With AM05, we obtain for HfSnC2 (P-4m2) an electron effective mass of 0.30 electron masses. With DFT (PBEsol), we obtain for wurtzite boron monophosphide an electron effective mass of 0.34 electron masses. Experimentally, BP (zincblende, F-43m) has an electron mass of 0.67 m_e (300 K). With DFT (PBE), we obtain for rock-salt calcium sulphide (Fm-3m) (-0.75% biaxial strain in the (001) plane) (remark: doubtful) an electron effective mass of 0.42 electron masses. With GLLB-SC, we obtain for smithsonite (zinc(II) carbonate) an electron effective mass of 0.71 electron masses. With optB88-vdW, we obtain for aluminium antimonide (remark: doubtful) an electron effective mass of 0.17 electron masses. When it is measured, the electron mass is 0.39 m_e (300 K). Calculations on BN (P-6m2) with r2SCAN+rVV10 yield an electron effective mass of 0.77 electron masses. With DFT (PBE), we obtain for aluminium nitride (+1.5% biaxial strain in the (0001) plane) an electron effective mass of 0.29 electron masses. Calculations on Ba2ZnN2 (I4/mmm) with PBE+D3(BJ) yield an electron effective mass of 0.85 electron masses. Calculations on zinc-blende GaP (F-43m) (at 1.5 GPa) with DFT (PBEsol) yield an electron effective mass of 0.32 electron masses. When GaP (F-43m) is measured, the electron mass is 0.25 m_e (n-type, cyclotron mass, B along [100], pulsed-field cyclotron resonance). With LAK, we obtain for MgZnSe2 (R3m) an electron effective mass of 0.18 electron masses. Calculations on defect chalcopyrite mercury gallium telluride with r2SCAN+D3(BJ) (remark: doubtful) yield an electron effective mass of 0.13 electron masses. With DFT (PBE), we obtain for Sc2GaN3 (I4/mmm) an electron effective mass of 0.25 electron masses. Calculations on zinc(II) selenide (at 0.5 GPa) with AM05 yield an electron effective mass of 0.10 electron masses. In the lab, ZnSe (cubic, F-43m) at ambient pressure shows an electron mass of 0.16 m_e. Calculations on α-LiAlO2 (R-3m) (+1.6% biaxial strain in the (11-20) plane) with DFT (r2SCAN) yield an electron effective mass of 0.51 electron masses. Calculations on antifluorite Rb2Se (Fm-3m) with DFT (PBEsol) yield an electron effective mass of 0.31 electron masses. With DFT (r2SCAN), we obtain for Cs2SnBr5Cl (I4mm) an electron effective mass of 0.44 electron masses. With MS2, we obtain for cubic boron monoarsenide (-1.6% biaxial strain in the (111) plane) an electron effective mass of 0.30 electron masses. With DFT (PBEsol), we obtain for CaAlSiH (P3m1) (-2% biaxial strain in the (0001) plane) (remark: doubtful: the gap is so narrow that the bands may be inverted) an electron effective mass of 0.37 electron masses. Calculations on aluminium arsenide (-3% uniaxial strain along [111]) with DFT (PBEsol) yield an electron effective mass of 0.31 electron masses. As measured, unstrained AlAs (F-43m) has an electron mass of 0.35 m_e (density-of-states, approximate). With GFN1-xTB (tight binding), we obtain for zinc-blende carborundum an electron effective mass of 0.43 electron masses. Experimentally, it has an electron mass of 0.31 m_e (zincblende). Calculations on zinc-blende cadmium(II) sulfide (F-43m) (-2.25% biaxial strain in the (111) plane, other dimensions held) with DFT (PBE) yield an electron effective mass of 0.13 electron masses. Experiment gives unstrained CdS (phase not stated) an electron mass of 0.21 m_e (weighted average over directions). With DFT (r2SCAN), we obtain for ceria (cerium(IV) oxide) (at 10 GPa) (remark: doubtful) an electron effective mass of 3.15 electron masses. Calculations on KO3Br (R3m) with DFT (PBEsol) yield an electron effective mass of 0.65 electron masses. With PBE+D3(BJ), we obtain for Al2PAs (P-4m2) (+2% biaxial strain in the (001) plane) (remark: doubtful) an electron effective mass of 0.29 electron masses. With DFT (PBEsol), we obtain for Sr2ZnN2 (I4/mmm) (on the lattice of Ca2ZnN2) (remark: doubtful) an electron effective mass of 0.82 electron masses. With DFT (PBE), we obtain for NaInSe2 (R-3m) an electron effective mass of 0.11 electron masses. Calculations on HfNiGe (F-43m) (-3.6% biaxial strain in the (001) plane, other dimensions held) with DFT (r2SCAN) (remark: doubtful) yield an electron effective mass of 0.67 electron masses. Calculations on rock-salt magnesium sulphide (Fm-3m) with PBE+D3(BJ) yield an electron effective mass of 0.34 electron masses. With revTPSS, we obtain for sodium bromide (Fm-3m) (on the lattice of NaCl) an electron effective mass of 0.30 electron masses. With DFT (LDA), we obtain for NaCl-type lithium iodide (-0.75% biaxial strain in the (001) plane) (remark: doubtful) an electron effective mass of 0.57 electron masses. With MS2, we obtain for CdPbS2 (P-4m2) (on the lattice of CdHgS2) an electron effective mass of 0.45 electron masses. With rev-vdW-DF2, we obtain for Cd2STe (P-4m2) an electron effective mass of 0.05 electron masses.